Calculated properties

wurtzite GaN (P63mc), Ca on Ga's site next to S on N's site, charge +1, spin 1/2, about Cs symmetry, nucleus: S with 3 Ga at 2.23 to 2.24 Å and 1 Ca at 2.53 Å, part of the defect, 3.55 Å from the atom with the most spin / r2SCAN on HSE06 geometries / CQ(³³S): 11.1 MHz / Voronoi spin population of the atom: 0.005 electrons
[Pb(C₂H₄NO₂)(OH)(H₂O)] dissolved in water, distorted seesaw, singlet, ligand bound by 1 amine N and 1 carboxyl O; ligand, in any protonation state: glycinate / B3LYP-D4/C-PCM with no outer waters / distance from the most positive H to its bonded O atom: 0.971 Å / zero-point energy: 272.9 kJ/mol / Pb coordination number: 4
single Mn atom on unsupported monolayer hexagonal BN with one B vacancy at 2% equibiaxial tensile strain / rev-vdW-DF2 on r2SCAN+rVV10 geometries (remark: the same calculation in r2SCAN+rVV10 missed its lab check) / energy relative to an adatom on the pristine sheet at its deepest site: -8.24 eV / ΔETS for passing through the sheet (ref. adatom on pristine sheet): -7.69 eV
oxygen ingress at the Al/Ru-terminated (110) face of RuAl, oxygen coverage 1.3 nm⁻², from the most favorable site on the surface to the most favorable one at most 2.15 Å beneath it / BEEF-vdW + harmonic transition-state theory on rescaled rev-vdW-DF2 geometries and vibrations (remark: not checked against measurements) / rate constant at 200 °C expressed as log₁₀(k/s⁻¹): -10.2 / rate constant at 300 °C expressed as log₁₀(k/s⁻¹): -6.1 / rate constant at 400 °C expressed as log₁₀(k/s⁻¹): -3.2
pristine (0001) facet of β-phase Si₃N₄, N atom (bonded to 2 C and Si) of intact adsorbed SiH3(NiPr2), 0.67 nm⁻² coverage / r2SCAN ΔSCF on r2SCAN+rVV10 geometries (remark: not checked against measurements; the surface is metastable, as it has a lower form; at best metastable, as a reacted form is lower) / ΔEB(N 1s) relative to gaseous SiH₃(NiPr₂) (reference N bound to 2 C and Si): 1.21 eV / initial-state N 1s CLS vs. N bonded to 2 C and Si in gas-phase SiH₃(NiPr₂): 2.40 eV / final-state (screening) contribution to the N 1s core-level shift relative to N bonded to 2 C and Si in gaseous SiH₃(NiPr₂): -1.19 eV
inward diffusion of F at the stepped Rh(211) surface, the most weakly bound atom of an adsorbed layer of 5.6 F atoms/nm² (4 per cell), with the others left on the surface, from its most stable site on the surface to that up to 2.15 Å deep / RPBE on rescaled rev-vdW-DF2 geometries (remark: not checked against measurements; the saddle leads to a state with a displaced host atom) / overall energy barrier without zero-point correction: 4.30 eV
C substituting for Si at the coincidence interface of Pnma NiSi(010) with Ta-terminated WC-type TaN(0001), one solute atom per 1.42 nm², matched at 5:19 surface cells, rotated by 7.4°, TaN strained by 3.5% and -3% / GGA-PBEsol (remark: the same calculation in r2SCAN missed its lab check; an idealized interface, with no sites tried inside the TaN; the conductor would break within itself first) / Rice-Wang change in cleavage work per impurity atom (negative when embrittling), impurity left on the TaN side of the cleaved interface: -0.39 eV
amorphous GaZnO_x (Ga/Zn = 1/2), O atom (bonded to 1 Ga and 2 Zn; 3.22 Å from the defect) at interstitial H (charge -1; as H on metal; nearest metals Zn at 1.6 Å, Ga at 2.9 Å, Zn at 3.0 Å, Zn at 3.2 Å and Ga at 3.4 Å) / HSE06 on r2SCAN geometries (remark: such values missed their lab check; a learned potential made the glass; usually not the lowest form at this charge) / NQCC C_Q for ¹⁷O: 4.15 MHz
amorphous indium gallium zinc oxide with an atomic ratio of In:Ga:Zn = 3:2:1, O atom (bonded to 2 Ga and 1 Zn at 1.83 to 1.94 Å), defect-free quenched configuration #5 / r²SCAN (remark: such values missed their lab check; a learned potential made the glass) / NQCC C_Q for ¹⁷O: 5.74 MHz / EFG asymmetry parameter η: 0.19
amorphous In-Ga oxide (In:Ga = 1:1), hydroxyl's O at interstitial H (charge +1) / r2SCAN with half a core hole (remark: such values missed their lab check; a learned potential made the glass; some sites include a lasting rearrangement of the glass) / O K-edge onset for O bonded to 3 In (σ = 0.25 Mb, 1 eV broadening, calibrated to expt. ZnO peak, avg. of 5 sites): 533.27 eV / O K-edge absorption onset averaged over the 9 sites bonded to 1 In and 1 Ga (0.25 Mb threshold, 1 eV broadening, calibrated to the measured ZnO peak): 533.20 eV / O K-edge XAS centroid (528–548 eV, 1 eV broadening, calibrated to the measured ZnO peak, averaged over 32 sites): 540.21 eV / lowest O K-edge XAS centroid among 32 sites (528–548 eV window, 1 eV broadening, aligned to the experimental peak of ZnO): 539.33 eV / O K-edge XANES centroid energy (max. of 32 sites, range 528–548 eV, broadening 1 eV, calibrated to the expt. ZnO peak): 540.73 eV / site-to-site scatter of the normalized first moment of the O K-edge absorption spectrum (1σ, 32 sites): 0.32 eV
HfZrO₄ (HZO) (Pc, no. 7), Sr-Ti pair (Sr_{Hf}–Ti_{Hf}), atomically ordered alloy, global-minimum geometry for each charge state q / HSE (remark: not checked against measurements) / change in charged-state formation energy at EF = VBM, q = -2, hydrostatic ΔV/V = -1.5%: 236 meV / change in charged-state formation energy at EF = VBM, q = -2, hydrostatic ΔV/V = +1.5%: -244 meV / strain-induced shift in formation energy under -2% in-plane biaxial strain on (001), q = -2, EF = E_VBM: 297 meV / strain-induced shift in formation energy under +2% in-plane biaxial strain on (001), q = -2, EF = E_VBM: -425 meV / ΔEf (q = -2, EF = E_VBM) at -1% strain under uniaxial stress along [100]: 30 meV / ΔEf (q = -2, EF = E_VBM) at +1% strain under uniaxial stress along [100]: -45 meV
hydroxylated α-cristobalite SiO₂(101) (single silanols, 4.9 OH/nm²), band of the torsion of OH bonded to Si (one mode per cell) at the reacting site after the step B-O-H* + HfCl4 → B-O-HfCl3* + HCl (earlier: BCl3 binds at O-H and loses Cl as HCl, then H2O replaces the grafted group's Cl with OH, releasing HCl (twice)), 1.6 nm² surface cell / r2SCAN+rVV10 (remark: not checked against measurements; the product may have lower forms) / infrared band strength per cell for out-of-plane polarisation: 39 km/mol
amorphous indium gallium zinc oxide with an atomic ratio of In:Ga:Zn = 1:3:6, Zn atom (bonded to 4 O; 2.97 Å from the defect) at interstitial H (charge -1; as a hydroxyl; nearest metals Zn at 2.2 Å, Zn at 2.4 Å, Ga at 2.4 Å, Zn at 2.7 Å and Zn at 2.8 Å) / HSE06 on r2SCAN geometries (remark: such values missed their lab check; a learned potential made the glass; metals trap two of the electrons, and in HSE06 such forms are almost never as stable as charge +1; includes a lasting rearrangement of the glass) / ⁶⁷Zn quadrupole coupling C_Q (eQV_zz/h): 28.9 MHz
4H-SiC (P63mc), As on Si's site next to a vacancy of Si, on the hexagonal site of Si and the quasi-cubic site of Si, net spin 2 μB at charge +1 and 3 μB at charge 0, in a metastable form at charge +1 / HISS + one-dimensional multiphonon theory with HSE06 coupling (remark: the same atoms are lower as another defect; may be a broken-symmetry spin state; the spin is unsure; such values missed their lab check badly, and real capture can be far faster) / hole capture cross section by direct multiphonon emission at 300 K for the defect in charge state 0: 2.4e-18 cm²
wurtzite aluminum nitride, Ti incorporated on the Al sublattice, defects with charge -1 and 2 unpaired electrons, no phonon scattering by free carriers, mean over crystal directions / HSE06 (partly with r2SCAN force constants) + T-matrix and Boltzmann transport (remark: the same calculation in r2SCAN missed its lab check on dopants that give free carriers; the defect's scattering is probably a little low; leaves out scattering by the defect's spin or reorientation) / kL (300 K, defect conc. 1e17 cm⁻³): 339 W m-1 K-1 / phonon heat conductivity for 1 × 10¹⁸ defects per cubic centimetre at 300 K: 330 W m-1 K-1 / κL at 300 K with 1 × 10¹⁹ defects/cm³: 278 W m-1 K-1 / phonon thermal conductivity at 300 K and a defect density of 1 × 10²⁰ cm⁻³: 153 W m-1 K-1 / phonon thermal conductivity at 300 K and a defect density of 1 × 10²¹ cm⁻³: 55.3 W m-1 K-1
F⁻ attack on a Sc(OH)F(H₂O)-OSc(OH)₂(H₂O) cluster representing Sc₂O₃ with Sc–O bond rupture in aqueous medium, 3 additional explicit waters, etchant concentration 1 mol/L, via initial coordination of the entering group to the metal / PBE0-D3(BJ)/SMD//B3LYP-D4 (remark: this method missed its lab check; includes the metal's uptake of water; the metal may hold too few waters; forms with a further bridge, which can be much lower, were left out) / Gibbs energy of activation Δ‡G for TS1 measured from the isolated reactants (formation of the Sc-F bond, 25 °C): -9.9 kJ/mol / free energy of the second transition state (Sc–O bond breaking) relative to the isolated reactants at 25 °C: -27.5 kJ/mol
O-site N near the a-HfO₂/a-InGaZn₄O₇ interface, 5.5 Å deep in the a-HfO₂ layer measured from interface 2, bonded to 4 Hf / HSE (remark: one site in one model; a metastable level; includes a wider rearrangement of the stack; not converged with the cell's size; this method missed its lab check; includes rebonding) / vertical charge transition level above the VBM of amorphous InGaZn₄O₇ (charge +2 → +3): 0.65 eV / lattice relaxation energy following the vertical +2 → +3 transition: 1.74 eV / 1D configuration coordinate offset ΔQ, charge states +3/+2: 11.1 amu^½ Å
clean InSb(110), reaction GaCl3(g) → GaCl2* + Cl* (dissociative adsorption; GaCl2 goes to the Sb atom and Cl to the In atom) at two bonded surface atoms (bare In and bare Sb), 1.80 nm² cell / RPBE//r2SCAN+rVV10 (remark: not checked against measurements) / adsorption energy before reaction (negative if bound): -1.00 eV / energy of reaction, from isolated reactants to product: -0.55 eV
alpha-alumina, Mn incorporated on the Al sublattice, charge +1, spin 3/2, about C3 symmetry, nucleus: Mn with 6 O at 1.87 to 1.92 Å, part of the defect and with the most spin / DD-PBE0 on HSE06 geometries (remark: not checked against measurements) / ⁵⁵Mn NQCC (eQV_zz/h): 2.09 MHz
amorphous indium gallium zinc oxide with an atomic ratio of In:Ga:Zn = 3:1:1, O atom (bonded to 1 In and 2 Ga; 3.44 Å from the defect) at interstitial H (charge +1; as a hydroxyl; nearest metals In at 2.6 Å, Ga at 2.7 Å, In at 2.7 Å, In at 2.8 Å and In at 2.8 Å) / r²SCAN (remark: not checked against measurements; a learned potential made the glass; without the cell's charged background, about 0.2 eV higher per unit of positive charge; with the core hole its sign may differ) / O 1s BE shift (initial state only) vs. mean O BE of the defect-free film: -0.06 eV / O 1s BE shift (initial state only, same atom, defective minus pristine): 0.04 eV
aqueous cleavage of the Si-O bond of Si(CH₂Cl)(CH₃)₂-OSiH₃ (a cluster model of a silylated oxide or low-k film) by water, +3 explicit H2O, pure H2O, associative / r2SCAN-D4/SMD//B3LYP-D4 (remark: this method missed its lab check; the change with temperature is unreliable) / log10 of the Eyring rate constant per bond (s⁻¹) in pure water at 80 °C: -6.6 / log10 of the Eyring rate constant per bond (s⁻¹) in pure water at 160 °C: -4.5
amorphous Ga2O3, Ga atom (bonded to 4 O; 3.01 Å from the defect) at interstitial H (charge +1; as a hydroxyl; nearest metals Ga at 2.3 Å, Ga at 2.4 Å, Ga at 2.7 Å, Ga at 2.7 Å and Ga at 3.0 Å) / LAK on r2SCAN geometries (remark: such values missed their lab check; a learned potential made the glass) / NQCC C_Q for Ga-71: 12.1 MHz
a shorted capacitor of tetragonal (P4mm) KNbO3 (001) between Ru-ended RuAl(001) electrodes, 16 cation planes thick, ending in NbO2 below and KO above, CsCl-type RuAl strained to fit the film, abrupt single-domain model, polarized toward the top interface / RPBE on r2SCAN+rVV10 geometries (remark: the same calculation in HSE06 missed its lab check; the electrode is strained by up to 5.8%; sensitive to the k-mesh; carriers spilled into the film in r2SCAN+rVV10, so barriers and fields reflect a pinned band edge, not the interface) / electron Schottky barrier height with polarization pointing away from the interface: 0.36 eV / Φn (P pointing toward the interface): -0.30 eV / depth of the valence-band maximum below the electrode Fermi level (P away from the interface): 1.28 eV / hole SBH at the interface on the head side of the polarization vector: 1.93 eV
VSi₂ (vanadium disilicide) (P6₂22, no. 180), V_Si–P complex, P coordinated by 5 V and 9 Si, vacancy formation energy included, P referenced to P2 gas and removed Si to elemental Si / r2SCAN+rVV10 on rescaled r2SCAN geometries (remark: not checked against measurements) / E_sol (no ZPE): -1.22 eV / ΔE_sol (with r2SCAN ZPE correction): -1.19 eV
InGaZnO₄ glass, one Ar atom, at one cell's bottleneck, in a ring of 3 Ga, 2 In and 5 O atoms, centred 1.79 Å from the nearest atom of the undisturbed glass, closest contact Ar to O 2.47 Å / r2SCAN+rVV10 (remark: a learned potential made the glass; bonds of the glass change; a lower path may be missing) / hopping distance for the barrier crossing: 5.4 Å / net displacement of the most displaced host atom in the barrier-crossing event: 1.0 Å / diffusion barrier of that individual hop from its less stable site, with coarser settings: 1.74 eV / hopping barrier for that one jump from its deeper minimum, using coarser settings: 3.15 eV
Ge(100)-(2×1) surface with one OH and one H per dimer (all OH on the same side of the dimer row), etch step (*Ge)2(*GeH)Ge(OH) + HBr(g) → (*Ge)2(*GeH)GeBr + H2O(g) (HBr replacing OH), at the Ge that loses its 1.80 Å bond, starting from O at 1.80 Å and Ge at 2.44, 2.45, 2.52 Å, 1.28 nm² surface cell / r2SCAN+rVV10 (remark: a proton is already shared or passed in the adsorbed state) / ZPE(adsorbed reactant state) − ZPE(separated reactants): 0.15 eV
hydroxylated monoclinic HfO2(001), with 7.6 bridging OH per nm², then modified (OH replaced by F: 0.9 per nm²), recoil ejection of F from the surface, F knocked outward at 0° to the surface normal, starting 0.60 Å below the highest atom, 2 F-Hf bonds to the substrate, 1.06 nm² supercell at 0 K / r2SCAN molecular dynamics (remark: not checked against measurements) / estimated kinetic energy remaining in the outward motion of F once free of the surface, given a recoil of 10.55 eV: 1.65 eV
Pd in place of one Rh atom 4.3 Å below the Al/Rh-terminated RhAl(110) surface / rev-vdW-DF2 / vertical offset of Pd above the highest atoms of the clean substrate: -4.32 Å / off-center displacement of Pd: 0.01 Å / shortest Pd–Al distance: 2.62 Å / shortest Pd–Rh distance: 2.95 Å / partial charge on Pd from Bader analysis: -1.51 e / maximum relaxation distance of any host atom: 0.05 Å
amorphous InGaO_x (In/Ga = 1/5), O atom (bonded to 1 In and 2 Ga; 2.21 Å from the defect) (the lower in coupling of 2 such) at an O vacancy (charge +2; the missing O was bonded to 3 Ga; nearest metals Ga at 1.8 Å, Ga at 1.9 Å, Ga at 3.3 Å, Ga at 3.5 Å and Ga at 3.6 Å) / LAK on r2SCAN geometries (remark: such values missed their lab check; a learned potential made the glass; includes a lasting rearrangement of the glass; the sign means little, as η is near 1) / NQCC C_Q for ¹⁷O: -2.90 MHz
monoclinic ZrO2 (P21/c), C on O's site, threefold O site, charge -2, no free-carrier scattering, 1e20 defects/cm³ / r2SCAN + T-matrix and Boltzmann transport (remark: this method missed its lab check on dopants that give free carriers; the defect's scattering is probably a little low; the host's anharmonic force constants fit less well than usual) / average phonon-defect relaxation rate 1/τ at 1.5 THz, force-constant change only: 2.6 ns⁻¹ / average phonon-defect relaxation rate 1/τ at 2 THz, force-constant change only: 9.8 ns⁻¹ / average phonon-defect relaxation rate 1/τ at 3 THz, force-constant change only: 81 ns⁻¹ / average phonon-defect relaxation rate 1/τ at 4 THz, force-constant change only: 83 ns⁻¹ / average phonon-defect relaxation rate 1/τ at 6 THz, force-constant change only: 62 ns⁻¹ / average phonon-defect relaxation rate 1/τ at 8 THz, force-constant change only: 79 ns⁻¹
diamond cubic silicon, Cl on a lattice site, q = +2, 1 unpaired spin, defect density 1e20 cm⁻³, without phonon-carrier scattering / r2SCAN + T-matrix and Boltzmann transport (remark: this method missed its lab check on dopants that give free carriers; leaves out scattering by the defect's spin or reorientation; rough, as an atom is too loosely held to be harmonic; its structure depends on the supercell's size) / lattice thermal conductivity κL at 200 K: 54.6 W m-1 K-1 / lattice thermal conductivity κL at 400 K: 38.5 W m-1 K-1 / lattice thermal conductivity κL at 600 K: 30.0 W m-1 K-1
polar orthorhombic (Pca21) HfO2 with Y on 6.25% of the cation sites and W on 3.12% of the cation sites, stress-free, one quasi-random Hf29Y2WO64 cell, uniform polarization reversal with the polar and spacer layers swapping roles / HSE06 on r2SCAN+rVV10 geometries (remark: another path to the same state is lower) / computed Eg (at the transition state): 4.43 eV